First-principles data

- α-cristobalite SiO2(101) with a single-silanol density of 4.9 nm⁻², band of the Hf-O stretch of OH bonded to Hf (mixed with the bend of OH bonded to Hf; the lower in wavenumber of 2 such; one mode per cell) at the reacting site before the step Hf-O-H* + SiMe3(NMe2) → Hf-O-SiMe3* + HNMe2 (earlier: HfCl4 binds at O-H and loses Cl as HCl, then H2O replaces the grafted group's Cl with OH, releasing HCl (three times)), A_cell = 1.6 nm²: r2SCAN+rVV10 mean length of the stretching bonds 1.988 Å, Cartesian force constant between the bond's two atoms (along the bond) 17.1 eV/Å²